compound; space group; system; theory; ionization energy [eV]
BaSr2Ca2Ge2N6; C2/m; (11-2) surface; r2SCAN; 2.65